bare, distorted (100) surface of cubic TaN, surface N atom (bonded to 4 Ta, and to Si of the adsorbate; 0.3 Å above the adsorbate-free surface's top heavy atom) beside intact adsorbed SiMe2(NMe2)2, at a coverage of 0.65/nm² by r²SCAN+rVV10 (remark: the thin slab distorts; the surface is metastable, as it has a lower form; partly dissociated, with a bond stretched by over 18%) → shortest N-Ta bond distance 2.16 Å, longest N–Ta bond 2.33 Å, d(N–Si_ads) 1.78 Å